ordered BeSe0.5S0.5 (P-4m2, tetragonal), holes by r²SCAN with spin–orbit coupling -> S (300 K, doping 1e+18 cm⁻³) 461 μV K⁻¹, S (300 K, doping 1e+19 cm⁻³) 276 μV K⁻¹, S (300 K, doping 1e+20 cm⁻³) 140 μV K⁻¹, S (300 K, doping 1e+21 cm⁻³) 51 μV K⁻¹
SC16 gallium arsenide (Pa-3, cubic), at 300 K by r²SCAN -> phononic part of the thermal conductivity 14 W/(m K), κ_lat without phonon-isotope scattering 15 W/(m K), lattice thermal conductivity including grain-boundary scattering (100 nm grains) 6.0 W/(m K), phononic thermal diffusivity 7.8 mm²/s, volumetric specific heat at constant volume 1.84 MJ/(m³ K), anharmonic linewidth/frequency (heat-capacity-weighted, %) 0.75; vs measured: GaAs (F-43m): thermal conductivity = 46 W/(m K) (typical value)
ULiO3 (R3c, rhombohedral) by r²SCAN+U -> single-axis rms displacement u_rms (Li, 0 K) 0.108 Å, single-axis rms displacement u_rms (U, 0 K) 0.026 Å, single-axis rms displacement u_rms (O, 0 K) 0.062 Å
Mo2Cs3O6F3 (P6_3/mmc, hexagonal) by r²SCAN (remark: without LO-TO splitting) -> top zone-centre optical mode 952 1/cm
GaZnIrTi (F-43m, cubic) by r²SCAN (remark: has imaginary modes; without LO-TO splitting) -> top zone-centre optical mode 257 1/cm
CuEr2Ge4O12 (P-1, triclinic) by HSE -> optical permittivity ε_opt 3.23, refr. index 1.80, birefringence Δn 0.069, optical reflectivity at photon energies below E_g 0.081, electronic polarizability α_e 25.1 Å³ per formula unit
GaPO4 (C2221) by r²SCAN -> specific heat at constant volume at 298 K 0.579 J/(g K)
barium metaplumbate (BaPbO3) (Imma, orthorhombic), holes by r²SCAN with spin–orbit coupling (remark: The undoped crystal's own electrons and holes change the coefficient by 10 μV/K or more up to 10¹⁸ per cm³ at 300 K, up to 10²⁰ at 600 K and up to 10²⁰ at 900 K, and the second set's often at heavier doping and lower temperature too. Those values, of which some even have their sign reversed, hang on the gap, and on giving electrons and holes the same relaxation time. r2SCAN usually makes a gap too narrow. HSE06 gives these bands a gap of 0.49 eV) -> S (300 K, doping 1e+18 cm⁻³) 558 μV K⁻¹, S (300 K, doping 1e+19 cm⁻³) 420 μV K⁻¹, S (300 K, doping 1e+20 cm⁻³) 232 μV K⁻¹, S (300 K, doping 1e+21 cm⁻³) 102 μV K⁻¹
beryllium sulfide (BeS) (R3m, rhombohedral) by r²SCAN -> Be-projected ⟨ω_ph⟩ 515 1/cm, S-projected ⟨ω_ph⟩ 297 1/cm
InGd3O6 (Cmc2_1, orthorhombic), at 300 K by r²SCAN -> cutoff frequency for 50% of the phonon heat transport in 100 nm grains 59 1/cm, cutoff frequency for 90% of the phonon heat transport in 100 nm grains 194 1/cm
GaBaPO (P3m1, trigonal) by r²SCAN -> u_rms,∥c(O, 298 K) 0.095 Å, rms displacement of O perpendicular to c at 298 K 0.120 Å
V3Si2O8 (Pc, monoclinic) by r²SCAN+U -> formation energy relative to the convex hull 26 meV/atom, density 4.25 g cm⁻³
CsNaSnO3 (Cmcm) by r²SCAN -> formation energy relative to the convex hull 48 meV/atom, cohesive energy per atom 4.05 eV/atom, density 5.19 g cm⁻³, SOC-corrected formation energy -1.787 eV/atom
CuLuO3 (Pnma, orthorhombic) by r²SCAN -> frequency of the most intense IR-active phonon 399 1/cm, integrated intensity of the strongest infrared absorption band 438 km/mol, combined IR intensity of all vibrational modes 2627 km/mol, max. polar LO freq. 675 1/cm
rhombohedral BiAlO3 (R3c) by r²SCAN -> large-polaron binding energy for holes 227 meV, Fröhlich binding energy for electrons 96 meV
GaBF4 (Pnma) by r²SCAN -> mean force-constant self-term for Ga 26 N/m, mean force-constant self-term for B 576 N/m, mean force-constant self-term for F 208 N/m